Computed values

| compound | symmetry | system | theory | remark | E_surf [J m⁻²] |
|---|---|---|---|---|---|
| CV2 | P-3m1, No. 164 | (10-10) face, t_film = 9.9 Å | PET-OMat-S (machine-learned potential) | - | 3.2 |
| In2TeS | Pmn21, No. 31 | (110) face, t_film = 7.8 Å | revTPSS | doubtful: it includes the strain energy of another functional's geometry | 0.2 |